Relaxed structures from a DFT study of interstitial He at the C core of the basal 90° Shockley partial in SiC (P63mc)

They can include metastable forms and reference structures, such as a clean host or a free molecule. Learned potentials proposed many of the starting structures, and made any amorphous part.

The defect in the dipole's cell (C448HeSi448), relaxed in r2SCAN:
897
Lattice="19.5527 -20.1928 -1.5565 17.7566 20.1928 1.5522 0 0 12.3107" pbc="T T T"
C 8.889 -5.504 -0.065
C 17.578 -17.965 -0.013
Si 19.369 -17.342 -0.009
C 19.454 -15.449 -0.01
Si 15.939 -14.795 -0.011
Si 21.243 -14.824 -0.01
C 15.97 -12.904 -0.011
C 21.283 -12.921 -0.012
Si 14.206 -12.274 -0.012
Si 19.512 -12.288 -0.011
Si 24.853 -12.31 -0.019
C 14.204 -10.401 -0.013
C 19.521 -10.396 -0.011
C 24.865 -10.398 -0.013
Si 12.429 -9.79 -0.014
Si 17.743 -9.765 -0.011
Si 23.084 -9.756 -0.012
Si 28.433 -9.76 -0.015
C 12.411 -7.916 -0.02
C 17.721 -7.873 -0.011
C 23.076 -7.845 -0.009
C 28.442 -7.831 -0.008
Si 8.883 -7.354 -0.036
Si 14.171 -7.283 -0.013
Si 19.49 -7.241 -0.01
Si 24.858 -7.198 -0.008
Si 30.234 -7.205 -0.017
C 14.13 -5.406 -0.01
C 19.437 -5.351 -0.009
C 24.829 -5.286 -0.003
C 30.26 -5.288 -0.02
Si 10.644 -4.888 -0.021
Si 5.406 -4.815 -0.024
Si 15.875 -4.749 -0.008
Si 21.202 -4.706 -0.009
Si 32.081 -4.689 -0.011
Si 26.619 -4.618 0.031
C 10.653 -3.057 -0.012
C 5.485 -2.93 -0.023
C 15.776 -2.857 -0.001
C 21.087 -2.811 -0.012
C 32.162 -2.783 -0.016
Si 13.991 -2.255 0.001
Si 3.786 -2.24 0.009
Si 19.268 -2.198 -0.007
Si 24.642 -2.116 0.012
Si 30.374 -2.107 -0.028
C 13.791 -0.367 0.024
C 19.06 -0.313 -0.005
C 36.009 -0.304 -0.006
C 26.564 -2.684 0.092
C 4.049 -0.347 0.07
Si 5.925 0.241 0.122
Si 11.996 0.226 0.065
Si 27.17 0.537 0.371
Si 9.393 0.187 1.17
C 8.067 -3.028 1.357
Si 25.079 0.535 1.404
C 8.972 2.091 1.412
C 20.229 -17.98 1.534
Si 22.038 -17.363 1.537
C 22.119 -15.466 1.53
C 16.806 -15.432 1.527
Si 23.919 -14.851 1.523
Si 18.584 -14.808 1.528
C 13.326 -12.882 1.528
C 18.623 -12.912 1.527
C 23.953 -12.939 1.522
Si 16.856 -12.281 1.527
Si 22.178 -12.295 1.526
C 11.549 -10.41 1.526
C 16.86 -10.398 1.527
C 22.191 -10.394 1.527
C 27.54 -10.408 1.523
Si 9.773 -9.807 1.523
Si 15.084 -9.776 1.526
Si 20.409 -9.762 1.528
Si 25.76 -9.754 1.525
C 9.764 -7.942 1.51
C 15.063 -7.893 1.525
C 20.391 -7.862 1.529
C 25.762 -7.832 1.53
Si 11.529 -7.324 1.525
Si 16.825 -7.257 1.528
Si 22.167 -7.226 1.529
Si 27.549 -7.188 1.535
C 6.255 -5.457 1.514
C 11.508 -5.463 1.528
C 16.774 -5.372 1.53
C 22.119 -5.331 1.531
C 27.557 -5.268 1.547
Si 8.028 -4.877 1.455
Si 13.242 -4.788 1.528
Si 18.528 -4.726 1.531
Si 23.892 -4.676 1.533
Si 29.384 -4.656 1.533
C 2.885 -2.873 1.54
C 13.169 -2.897 1.539
C 18.415 -2.833 1.533
C 23.776 -2.782 1.536
C 29.454 -2.759 1.533
Si 6.364 -2.364 1.521
Si 11.398 -2.31 1.523
Si 16.614 -2.217 1.539
Si 21.94 -2.175 1.532
Si 33.116 -2.173 1.527
C 21.695 -0.293 1.53
C 33.359 -0.28 1.501
Si 19.896 0.328 1.539
Si 35.16 0.336 1.524
Si 29.926 0.395 1.524
C 14.39 2.179 1.548
C 19.727 2.221 1.541
Si 5.179 2.795 1.545
Si 10.765 2.757 1.515
Si 16.16 2.823 1.544
Si 21.471 2.865 1.539
Si 31.857 2.894 1.544
C 5.248 4.697 1.537
C 10.691 4.66 1.532
C 16.071 4.714 1.542
C 21.397 4.75 1.545
C 31.921 4.78 1.543
Si 7.056 5.308 1.51
Si 12.473 5.318 1.54
Si 17.841 5.356 1.542
Si 28.426 5.458 1.548
C 7.077 7.23 1.528
C 12.445 7.228 1.541
C 17.8 7.251 1.543
C 23.119 7.283 1.547
C 28.426 7.322 1.542
Si 10.655 7.854 1.538
Si 16.015 7.871 1.542
Si 21.342 7.887 1.544
Si 26.651 7.916 1.548
C 10.658 9.773 1.542
C 16.007 9.766 1.543
C 21.329 9.765 1.542
C 26.644 9.777 1.538
Si 14.23 10.403 1.544
Si 19.558 10.396 1.543
Si 24.867 10.383 1.539
C 14.251 12.309 1.547
C 19.571 12.286 1.544
C 24.866 12.25 1.534
Si 16.04 12.93 1.546
Si 21.346 12.897 1.541
C 16.095 14.824 1.549
C 21.387 14.779 1.542
Si 17.89 15.449 1.549
Si 27.661 -2.093 1.608
C 11.163 -0.422 1.585
C 1.34 -0.318 1.551
C 16.401 -0.331 1.554
Si 3.146 0.301 1.567
Si 14.585 0.286 1.575
C 3.35 2.193 1.551
C 30.083 2.288 1.559
C 24.911 2.386 1.551
Si 26.663 2.991 1.602
C 26.665 4.847 1.574
Si 23.148 5.404 1.551
C 18.003 17.346 1.555
Si 16.254 17.994 1.552
C 28.156 -0.239 1.738
C 6.726 -0.531 1.753
C 8.236 -0.522 2.458
Si 8.798 -2.351 2.902
Si 8.882 -7.34 3.044
C 8.877 -5.479 3.018
Si 10.616 -4.828 3.047
Si 24.683 -2.12 3.044
C 24.411 -0.237 3.001
C 30.819 -0.249 3.015
Si 22.555 0.36 3.049
Si 7.931 2.719 2.98
C 7.954 4.643 3.027
C 17.573 -17.964 3.066
Si 19.365 -17.341 3.07
C 19.452 -15.448 3.068
Si 15.949 -14.781 3.067
Si 21.241 -14.823 3.067
C 15.977 -12.897 3.067
C 21.282 -12.92 3.065
Si 14.208 -12.277 3.068
Si 19.511 -12.288 3.067
Si 24.855 -12.311 3.059
C 14.207 -10.404 3.066
C 19.52 -10.396 3.067
C 24.867 -10.399 3.064
Si 12.432 -9.794 3.064
Si 17.742 -9.767 3.067
Si 23.084 -9.756 3.066
Si 28.433 -9.759 3.065
C 12.418 -7.926 3.058
C 17.72 -7.874 3.067
C 23.076 -7.845 3.068
C 28.442 -7.83 3.074
Si 14.174 -7.284 3.062
Si 19.489 -7.242 3.068
Si 24.859 -7.199 3.068
Si 30.235 -7.205 3.076
C 14.134 -5.407 3.063
C 19.435 -5.352 3.07
C 24.832 -5.289 3.069
C 30.262 -5.289 3.084
Si 5.406 -4.821 3.064
Si 15.876 -4.748 3.069
Si 21.2 -4.708 3.07
Si 32.087 -4.697 3.074
Si 26.622 -4.621 3.076
C 5.49 -2.944 3.071
C 10.57 -2.931 3.053
C 15.776 -2.855 3.076
C 21.081 -2.816 3.07
C 32.182 -2.802 3.079
C 26.572 -2.688 3.079
Si 3.78 -2.25 3.08
Si 13.988 -2.254 3.082
Si 19.265 -2.199 3.073
Si 30.412 -2.111 3.07
C 3.962 -0.352 3.111
C 13.728 -0.371 3.133
C 19.05 -0.315 3.072
C 35.998 -0.302 3.075
Si 5.751 0.236 3.142
Si 0.501 0.321 3.094
Si 17.252 0.312 3.084
Si 32.563 0.361 3.052
C 6.06 2.127 3.069
C 11.695 2.129 3.092
C 17.074 2.205 3.081
C 22.356 2.247 3.081
C 32.71 2.255 3.077
C 27.527 2.377 3.149
Si 13.468 2.793 3.091
Si 18.828 2.844 3.078
Si 24.072 2.93 3.101
Si 34.484 2.871 3.077
Si 29.277 2.999 3.093
C 13.385 4.689 3.081
C 18.743 4.731 3.08
C 24.031 4.801 3.101
C 29.3 4.851 3.083
Si 9.759 5.279 3.066
Si 15.162 5.34 3.082
Si 20.502 5.374 3.082
Si 25.783 5.445 3.107
Si 31.07 5.437 3.082
C 9.759 7.208 3.076
C 15.125 7.242 3.082
C 20.464 7.262 3.082
C 25.77 7.311 3.091
Si 7.978 7.864 3.07
Si 13.335 7.862 3.082
Si 18.684 7.879 3.081
Si 23.994 7.904 3.085
Si 29.31 7.919 3.082
C 13.333 9.768 3.083
C 18.672 9.765 3.082
C 23.983 9.77 3.079
Si 11.553 10.42 3.082
Si 16.899 10.4 3.082
Si 22.211 10.39 3.08
C 11.568 12.344 3.085
C 16.918 12.298 3.084
C 22.216 12.27 3.08
Si 18.699 12.918 3.084
Si 23.99 12.867 3.073
Si 13.366 12.951 3.084
C 18.752 14.807 3.086
C 13.411 14.852 3.085
Si 20.537 15.426 3.084
Si 15.221 15.467 3.087
C 15.327 17.366 3.089
Si 18.908 17.979 3.094
Si 11.885 0.21 3.176
He 9.92 0.829 3.18
Si 27.876 0.564 3.444
Si 8.283 0.21 4.312
C 8.052 -3.006 4.493
Si 29.969 0.54 4.473
C 8.764 2.098 4.528
C 20.228 -17.978 4.608
Si 22.034 -17.359 4.612
C 22.118 -15.464 4.605
C 16.804 -15.434 4.606
Si 18.583 -14.809 4.608
Si 23.918 -14.849 4.598
C 13.323 -12.889 4.607
C 18.623 -12.913 4.606
C 23.953 -12.938 4.598
Si 16.857 -12.281 4.607
Si 22.178 -12.295 4.603
C 11.55 -10.41 4.603
C 16.86 -10.397 4.606
C 22.191 -10.394 4.605
C 27.539 -10.409 4.6
Si 9.773 -9.808 4.598
Si 15.084 -9.774 4.605
Si 20.409 -9.761 4.606
Si 25.76 -9.753 4.604
C 9.765 -7.945 4.583
C 15.062 -7.891 4.603
C 20.393 -7.86 4.607
C 25.761 -7.83 4.608
Si 11.528 -7.321 4.588
Si 16.824 -7.256 4.606
Si 22.17 -7.223 4.607
Si 27.544 -7.178 4.613
C 6.256 -5.463 4.596
C 11.507 -5.456 4.58
C 16.773 -5.371 4.608
C 22.126 -5.325 4.608
C 27.534 -5.244 4.626
Si 8.019 -4.868 4.554
Si 13.249 -4.798 4.601
Si 18.527 -4.727 4.609
Si 23.904 -4.669 4.607
Si 29.339 -4.604 4.609
C 2.887 -2.867 4.621
C 13.184 -2.918 4.609
C 18.414 -2.834 4.612
C 23.81 -2.766 4.599
C 29.337 -2.63 4.606
Si 11.417 -2.363 4.624
Si 6.367 -2.308 4.609
Si 16.615 -2.218 4.616
Si 21.951 -2.173 4.602
Si 33.127 -2.174 4.609
C 1.355 -0.318 4.642
C 16.413 -0.331 4.623
C 21.695 -0.293 4.579
C 33.36 -0.282 4.607
Si 14.608 0.288 4.641
Si 19.895 0.328 4.601
Si 35.157 0.337 4.618
Si 25.119 0.387 4.6
C 3.363 2.188 4.636
C 14.406 2.182 4.625
C 19.722 2.22 4.616
C 24.959 2.285 4.633
C 30.141 2.391 4.622
Si 10.694 2.698 4.612
Si 5.197 2.781 4.63
Si 16.168 2.826 4.622
Si 21.464 2.865 4.617
Si 31.891 2.937 4.618
C 10.657 4.626 4.613
C 5.255 4.687 4.617
C 16.076 4.716 4.62
C 21.395 4.751 4.621
C 26.663 4.834 4.649
C 31.941 4.809 4.619
Si 7.063 5.296 4.59
Si 12.457 5.3 4.617
Si 17.843 5.357 4.62
Si 23.142 5.416 4.627
Si 28.426 5.448 4.631
C 7.08 7.223 4.605
C 12.437 7.218 4.618
C 17.801 7.252 4.621
C 23.115 7.291 4.624
C 28.426 7.316 4.623
Si 10.653 7.856 4.615
Si 16.016 7.872 4.62
Si 21.34 7.89 4.622
Si 26.652 7.914 4.626
C 10.658 9.774 4.619
C 16.008 9.766 4.621
C 21.327 9.767 4.62
C 26.644 9.775 4.615
Si 14.23 10.405 4.621
Si 19.557 10.396 4.621
Si 24.869 10.384 4.617
C 14.251 12.312 4.623
C 19.57 12.286 4.622
C 24.867 12.255 4.611
Si 16.04 12.931 4.623
Si 21.345 12.897 4.62
C 16.094 14.825 4.625
C 21.386 14.777 4.621
Si 17.89 15.451 4.626
C 18.002 17.349 4.632
Si 16.251 17.995 4.63
Si 27.38 -2.064 4.674
C 6.564 -0.413 4.695
Si 3.173 0.297 4.668
Si 26.669 2.973 4.676
C 11.048 -0.536 4.831
C 26.894 -0.233 4.799
C 9.484 -0.549 5.495
Si 8.974 -2.384 5.964
C 17.578 -17.965 6.142
Si 19.368 -17.342 6.147
C 19.454 -15.449 6.146
Si 15.939 -14.795 6.145
Si 21.243 -14.823 6.145
C 15.97 -12.904 6.144
C 21.283 -12.921 6.143
Si 14.206 -12.274 6.144
Si 19.512 -12.288 6.144
Si 24.852 -12.308 6.137
C 14.204 -10.401 6.143
C 19.521 -10.396 6.144
C 24.865 -10.397 6.142
Si 12.429 -9.79 6.141
Si 17.743 -9.765 6.144
Si 23.084 -9.755 6.144
Si 28.433 -9.76 6.14
C 12.412 -7.916 6.135
C 17.721 -7.873 6.145
C 23.076 -7.844 6.146
C 28.442 -7.831 6.147
Si 8.883 -7.353 6.119
Si 14.171 -7.282 6.142
Si 19.49 -7.241 6.146
Si 24.858 -7.198 6.147
Si 30.234 -7.205 6.139
C 8.889 -5.504 6.09
C 14.13 -5.405 6.145
C 19.437 -5.351 6.147
C 30.26 -5.288 6.135
Si 10.643 -4.886 6.134
Si 5.406 -4.815 6.134
Si 15.875 -4.748 6.148
Si 21.202 -4.706 6.146
Si 32.081 -4.689 6.144
C 10.652 -3.055 6.143
C 5.485 -2.93 6.138
C 21.087 -2.811 6.144
C 32.163 -2.783 6.139
Si 19.268 -2.198 6.149
Si 30.375 -2.107 6.127
C 24.234 -0.261 6.104
C 30.641 -0.216 6.08
Si 22.491 0.351 6.129
Si 32.496 0.371 6.125
C 11.694 2.123 6.149
Si 7.941 2.734 6.101
C 7.954 4.654 6.132
Si 9.758 5.286 6.148
Si 7.977 7.864 6.148
C 24.829 -5.286 6.152
Si 26.619 -4.618 6.187
C 15.775 -2.857 6.154
C 26.564 -2.684 6.247
Si 13.99 -2.254 6.156
Si 3.785 -2.24 6.167
Si 24.642 -2.116 6.167
C 13.79 -0.365 6.18
C 4.045 -0.346 6.23
C 19.06 -0.313 6.152
C 36.009 -0.304 6.15
Si 11.995 0.229 6.226
Si 0.496 0.322 6.168
Si 17.247 0.311 6.166
C 6.09 2.141 6.189
C 17.072 2.204 6.163
C 22.347 2.246 6.152
C 32.698 2.257 6.156
C 27.515 2.354 6.227
Si 13.47 2.796 6.154
Si 18.828 2.841 6.159
Si 24.066 2.934 6.155
Si 29.268 2.947 6.176
Si 34.48 2.868 6.158
C 13.385 4.689 6.156
C 18.743 4.729 6.16
C 24.029 4.803 6.159
C 29.293 4.82 6.169
Si 15.163 5.34 6.157
Si 20.502 5.373 6.161
Si 25.783 5.443 6.181
Si 31.063 5.425 6.16
C 9.759 7.213 6.153
C 15.125 7.241 6.158
C 20.464 7.262 6.161
C 25.77 7.31 6.167
Si 13.335 7.861 6.156
Si 18.684 7.878 6.16
Si 23.994 7.903 6.163
Si 29.31 7.92 6.159
C 13.334 9.766 6.158
C 18.672 9.765 6.16
C 23.984 9.77 6.157
Si 11.556 10.415 6.159
Si 16.899 10.399 6.161
Si 22.211 10.39 6.158
C 11.574 12.332 6.163
C 16.918 12.298 6.162
C 22.216 12.269 6.157
Si 13.369 12.949 6.164
Si 18.699 12.918 6.161
Si 23.991 12.865 6.152
C 13.417 14.848 6.168
C 18.752 14.808 6.164
Si 20.537 15.429 6.163
Si 15.224 15.466 6.166
C 15.333 17.364 6.169
Si 18.91 17.979 6.175
Si 5.917 0.243 6.285
Si 27.17 0.537 6.526
Si 9.405 0.207 7.35
C 8.07 -3.026 7.513
Si 8.029 -4.876 7.61
Si 25.08 0.535 7.559
C 8.966 2.099 7.571
C 20.229 -17.98 7.69
Si 22.037 -17.362 7.694
C 22.118 -15.465 7.686
C 16.806 -15.432 7.683
Si 23.919 -14.85 7.679
Si 18.584 -14.808 7.683
C 13.326 -12.882 7.683
C 18.623 -12.912 7.683
C 23.953 -12.938 7.678
Si 16.856 -12.281 7.682
Si 22.178 -12.295 7.682
C 11.549 -10.41 7.681
C 16.86 -10.398 7.682
C 22.191 -10.394 7.683
C 27.54 -10.407 7.679
Si 9.773 -9.807 7.678
Si 15.084 -9.776 7.682
Si 20.408 -9.762 7.683
Si 25.76 -9.754 7.681
C 9.765 -7.943 7.665
C 15.063 -7.893 7.68
C 20.391 -7.862 7.685
C 25.762 -7.831 7.685
Si 11.529 -7.325 7.68
Si 16.824 -7.256 7.683
Si 22.167 -7.225 7.685
Si 27.549 -7.187 7.69
C 6.256 -5.457 7.67
C 11.508 -5.463 7.682
C 16.773 -5.371 7.686
C 22.119 -5.331 7.686
C 27.557 -5.268 7.702
Si 13.242 -4.786 7.683
Si 18.527 -4.726 7.686
Si 23.892 -4.676 7.689
Si 29.384 -4.656 7.688
C 2.885 -2.872 7.697
C 13.167 -2.895 7.694
C 18.414 -2.833 7.689
C 23.776 -2.782 7.691
C 29.454 -2.759 7.689
Si 6.37 -2.36 7.68
Si 11.395 -2.31 7.678
Si 16.612 -2.216 7.695
Si 21.94 -2.175 7.688
Si 33.116 -2.173 7.683
C 11.154 -0.42 7.745
C 1.34 -0.317 7.708
C 16.395 -0.331 7.712
C 21.695 -0.293 7.685
C 33.359 -0.28 7.656
Si 3.145 0.303 7.726
Si 14.574 0.285 7.737
Si 19.896 0.328 7.695
Si 35.16 0.336 7.68
Si 29.926 0.395 7.68
C 3.348 2.194 7.709
C 14.386 2.178 7.706
C 19.728 2.221 7.697
C 30.083 2.288 7.714
C 24.912 2.386 7.707
Si 5.176 2.797 7.704
Si 10.753 2.759 7.674
Si 16.157 2.822 7.701
Si 21.471 2.865 7.695
Si 31.857 2.894 7.699
C 5.247 4.699 7.693
C 10.688 4.662 7.688
C 16.07 4.713 7.698
C 21.398 4.75 7.7
C 26.665 4.847 7.729
C 31.921 4.78 7.699
Si 7.054 5.312 7.668
Si 12.471 5.317 7.695
Si 17.84 5.356 7.698
Si 23.148 5.404 7.706
Si 28.426 5.458 7.703
C 7.077 7.233 7.685
C 12.444 7.227 7.696
C 17.799 7.251 7.698
C 23.119 7.283 7.702
C 28.426 7.322 7.698
Si 10.655 7.855 7.694
Si 16.014 7.87 7.698
Si 21.342 7.887 7.699
Si 26.651 7.916 7.703
C 10.658 9.773 7.698
C 16.007 9.765 7.699
C 21.329 9.765 7.697
C 26.644 9.777 7.693
Si 14.23 10.403 7.699
Si 19.558 10.396 7.698
Si 24.867 10.383 7.695
C 14.251 12.309 7.702
C 19.571 12.286 7.699
C 24.866 12.25 7.689
Si 16.04 12.93 7.702
Si 21.346 12.898 7.697
C 16.095 14.824 7.704
C 21.387 14.779 7.698
Si 17.89 15.449 7.705
C 18.002 17.346 7.711
Si 16.254 17.994 7.708
Si 27.661 -2.093 7.763
Si 26.663 2.991 7.757
C 6.74 -0.523 7.912
C 28.156 -0.239 7.893
C 8.274 -0.526 8.62
Si 8.806 -2.357 9.056
Si 7.941 2.72 9.13
C 17.573 -17.964 9.222
Si 19.364 -17.341 9.225
C 19.451 -15.448 9.223
Si 15.949 -14.781 9.223
Si 21.24 -14.822 9.223
C 15.977 -12.897 9.223
C 21.282 -12.92 9.221
Si 14.208 -12.277 9.223
Si 19.511 -12.288 9.222
Si 24.855 -12.311 9.215
C 14.207 -10.404 9.222
C 19.52 -10.396 9.222
C 24.867 -10.399 9.22
Si 12.432 -9.795 9.219
Si 17.741 -9.767 9.222
Si 23.085 -9.756 9.222
Si 28.433 -9.759 9.221
C 12.418 -7.926 9.213
C 17.72 -7.874 9.222
C 23.077 -7.845 9.223
C 28.442 -7.83 9.23
Si 8.882 -7.34 9.199
Si 14.173 -7.283 9.217
Si 19.489 -7.242 9.223
Si 24.859 -7.199 9.224
Si 30.235 -7.205 9.231
C 8.878 -5.48 9.173
C 14.133 -5.406 9.218
C 19.435 -5.352 9.225
C 24.832 -5.289 9.225
C 30.262 -5.289 9.24
Si 5.408 -4.819 9.219
Si 10.617 -4.832 9.202
Si 15.874 -4.746 9.225
Si 21.2 -4.708 9.225
Si 32.087 -4.697 9.23
Si 26.622 -4.621 9.231
C 5.494 -2.941 9.226
C 10.574 -2.936 9.208
C 15.771 -2.853 9.231
C 21.081 -2.816 9.226
C 32.182 -2.802 9.234
C 26.572 -2.688 9.234
Si 3.783 -2.249 9.235
Si 13.98 -2.247 9.238
Si 19.265 -2.199 9.228
Si 24.683 -2.12 9.2
Si 30.412 -2.111 9.226
C 19.049 -0.315 9.227
C 35.998 -0.302 9.231
C 24.412 -0.237 9.156
C 30.819 -0.249 9.17
Si 0.5 0.321 9.25
Si 17.25 0.311 9.239
Si 22.556 0.36 9.204
Si 32.562 0.361 9.208
C 6.066 2.131 9.225
C 11.664 2.12 9.242
C 17.074 2.205 9.237
C 22.356 2.246 9.236
C 32.71 2.255 9.232
Si 13.455 2.783 9.245
Si 18.828 2.844 9.234
Si 34.484 2.871 9.232
Si 29.277 2.999 9.248
C 7.954 4.643 9.184
C 13.379 4.681 9.236
C 18.743 4.731 9.236
C 29.3 4.851 9.238
Si 9.759 5.28 9.222
Si 15.159 5.335 9.238
Si 20.502 5.374 9.238
Si 31.07 5.437 9.237
C 9.758 7.209 9.231
C 15.123 7.239 9.237
C 20.464 7.262 9.238
C 25.77 7.311 9.246
Si 7.978 7.865 9.226
Si 13.334 7.861 9.237
Si 18.684 7.878 9.237
Si 23.994 7.904 9.241
Si 29.31 7.919 9.237
C 13.332 9.768 9.239
C 18.672 9.765 9.237
C 23.983 9.77 9.235
Si 11.553 10.42 9.237
Si 16.899 10.399 9.238
Si 22.211 10.39 9.236
C 11.568 12.344 9.241
C 16.918 12.297 9.24
C 22.217 12.27 9.235
Si 18.699 12.918 9.239
Si 23.99 12.867 9.228
Si 13.366 12.951 9.24
C 18.752 14.807 9.242
C 13.411 14.851 9.241
Si 20.537 15.426 9.24
Si 15.221 15.467 9.243
C 15.327 17.366 9.244
C 3.969 -0.35 9.266
C 13.701 -0.365 9.292
Si 5.763 0.24 9.302
Si 11.821 0.22 9.339
C 27.527 2.377 9.304
Si 24.072 2.93 9.256
C 24.031 4.801 9.256
Si 25.783 5.445 9.262
Si 18.908 17.979 9.251
Si 27.876 0.565 9.599
Si 8.336 0.213 10.442
C 8.055 -3.009 10.646
Si 29.969 0.54 10.628
C 9.765 -7.945 10.738
Si 11.528 -7.323 10.743
C 11.507 -5.458 10.735
Si 8.019 -4.87 10.709
C 21.696 -0.293 10.734
C 8.796 2.081 10.66
Si 7.064 5.295 10.746
C 20.228 -17.978 10.763
Si 22.035 -17.359 10.766
C 22.118 -15.464 10.76
C 16.804 -15.434 10.762
Si 18.583 -14.809 10.763
Si 23.919 -14.849 10.753
C 13.323 -12.889 10.762
C 18.623 -12.913 10.762
C 23.953 -12.938 10.753
Si 16.856 -12.281 10.762
Si 22.178 -12.295 10.758
C 11.55 -10.41 10.758
C 16.86 -10.397 10.762
C 22.191 -10.394 10.76
C 27.539 -10.409 10.756
Si 9.773 -9.808 10.753
Si 15.084 -9.774 10.76
Si 20.409 -9.761 10.761
Si 25.761 -9.754 10.759
C 15.062 -7.89 10.758
C 20.393 -7.86 10.762
C 25.761 -7.83 10.763
Si 16.824 -7.256 10.761
Si 22.17 -7.223 10.762
Si 27.544 -7.178 10.769
C 6.256 -5.464 10.751
C 16.772 -5.371 10.763
C 22.126 -5.325 10.763
C 27.534 -5.244 10.781
Si 13.248 -4.798 10.757
Si 18.527 -4.726 10.764
Si 23.904 -4.669 10.762
Si 29.339 -4.604 10.765
C 2.888 -2.866 10.775
C 13.183 -2.918 10.766
C 18.413 -2.834 10.767
C 23.81 -2.766 10.754
C 29.337 -2.63 10.761
Si 11.416 -2.365 10.778
Si 6.374 -2.301 10.762
Si 16.613 -2.217 10.77
Si 21.951 -2.173 10.758
Si 33.127 -2.174 10.765
Si 27.38 -2.064 10.829
C 6.592 -0.405 10.843
C 1.356 -0.317 10.796
C 16.409 -0.331 10.777
C 33.359 -0.282 10.763
Si 3.176 0.297 10.822
Si 14.599 0.287 10.792
Si 19.895 0.328 10.756
Si 35.157 0.337 10.773
Si 25.12 0.387 10.755
C 3.366 2.188 10.791
C 14.402 2.18 10.777
C 19.723 2.22 10.771
C 24.959 2.285 10.788
C 30.141 2.391 10.777
Si 10.685 2.684 10.755
Si 5.201 2.782 10.785
Si 16.165 2.825 10.775
Si 21.464 2.865 10.772
Si 31.891 2.937 10.773
Si 26.669 2.973 10.831
C 10.656 4.619 10.767
C 5.255 4.687 10.772
C 16.074 4.714 10.775
C 21.395 4.751 10.776
C 26.663 4.834 10.804
C 31.94 4.809 10.774
Si 12.454 5.296 10.772
Si 17.842 5.357 10.775
Si 23.142 5.416 10.782
Si 28.426 5.448 10.787
C 7.08 7.223 10.761
C 12.436 7.216 10.774
C 17.8 7.252 10.776
C 23.115 7.29 10.779
C 28.426 7.316 10.778
Si 10.653 7.855 10.771
Si 16.015 7.871 10.775
Si 21.34 7.89 10.777
Si 26.652 7.914 10.781
C 10.658 9.773 10.775
C 16.007 9.766 10.776
C 21.327 9.767 10.775
C 26.644 9.774 10.771
Si 14.23 10.405 10.776
Si 19.557 10.396 10.776
Si 24.869 10.384 10.772
C 14.251 12.312 10.778
C 19.571 12.286 10.777
C 24.867 12.254 10.766
Si 16.04 12.931 10.779
Si 21.346 12.897 10.775
C 16.094 14.825 10.781
C 21.387 14.778 10.776
Si 17.89 15.451 10.781
C 18.001 17.349 10.788
Si 16.251 17.995 10.785
C 11.029 -0.535 10.985
C 26.894 -0.233 10.955
C 9.483 -0.561 11.654
Si 8.973 -2.393 12.12
C 30.641 -0.216 12.235
Si 7.954 2.722 12.25
C 24.234 -0.261 12.259
Si 0.496 0.322 12.323
Si 17.247 0.311 12.318
Si 22.491 0.351 12.284
Si 32.495 0.371 12.28
C 6.098 2.139 12.341
C 11.695 2.12 12.295
C 17.072 2.204 12.316
C 22.347 2.246 12.307
C 32.698 2.257 12.311
Si 13.47 2.794 12.307
Si 18.828 2.841 12.313
Si 24.066 2.934 12.31
Si 29.268 2.947 12.331
Si 34.48 2.868 12.314
C 7.958 4.645 12.283
C 13.385 4.689 12.311
C 18.743 4.729 12.314
C 24.029 4.803 12.314
C 29.293 4.82 12.324
Si 9.761 5.282 12.302
Si 15.163 5.339 12.312
Si 20.502 5.373 12.316
Si 25.783 5.443 12.336
Si 31.063 5.425 12.315
C 9.759 7.211 12.308
C 15.125 7.241 12.313
C 20.464 7.262 12.316
C 25.77 7.31 12.322
Si 7.978 7.863 12.303
Si 13.335 7.86 12.311
Si 18.684 7.878 12.315
Si 23.994 7.903 12.318
Si 29.311 7.92 12.315
C 13.334 9.766 12.313
C 18.672 9.765 12.315
C 23.984 9.77 12.312
Si 11.556 10.415 12.314
Si 16.899 10.399 12.315
Si 22.211 10.389 12.313
C 11.574 12.332 12.318
C 16.918 12.298 12.317
C 22.216 12.269 12.312
Si 13.369 12.949 12.319
Si 18.699 12.918 12.316
Si 23.991 12.864 12.307
C 13.417 14.848 12.323
C 18.752 14.808 12.319
Si 20.537 15.429 12.318
Si 15.224 15.466 12.321
C 15.333 17.364 12.325
Si 18.91 17.98 12.33
C 27.515 2.354 12.383
